* Nb<sub>2</sub>Pt intermetallic (P4/nmm): r2SCAN DOS near E<sub>F</sub> (about ±0.4 eV) 0.775 states/eV per atom
* Ni4Sn5Ge3 (P-43m), +0.8% uniaxial strain along [001]: r2SCAN+SOC (remark: doubtful) DOS near E<sub>F</sub> (about ±0.4 eV) 0.342 states/eV per atom
* MgGd<sub>3</sub>O (magnesium gadolinium oxide) (R-3m): optB88-vdW+U DOS near E<sub>F</sub> (about ±0.4 eV) 0.723 states/eV per atom, largest local magnetic moment (spin contribution) 6.992 μ_B
* Sc<sub>4</sub>BiSb<sub>3</sub>Se<sub>4</sub> (I4mm): SCAN DOS near E<sub>F</sub> (about ±0.4 eV) 0.446 states/eV per atom
* Ti<sub>8</sub>PbGe<sub>3</sub> (titanium lead germanide) (Imm2), at a pressure of 7.5 GPa: PBEsol DOS near E<sub>F</sub> (about ±0.4 eV) 0.777 states/eV per atom
* tantalum diarsenide (TaAs<sub>2</sub>) (P-1): SCAN DOS near E<sub>F</sub> (about ±0.4 eV) 0.107 states/eV per atom
* In<sub>2</sub>B<sub>5</sub>P<sub>3</sub>As<sub>4</sub> (R3m): vdW-DF3-opt2 DOS near E<sub>F</sub> (about ±0.4 eV) 0.159 states/eV per atom
* WNiPt3 (Cm): r2SCAN DOS near E<sub>F</sub> (about ±0.4 eV) 0.873 states/eV per atom, maximum zone-centre phonon frequency ω<sub>max</sub> of the modelled cell 205.7 cm-1, ΔH<sub>mix</sub> relative to WNi<sub>4</sub> (I4/m) and WPt<sub>4</sub> (I4/m) -30.19 meV/atom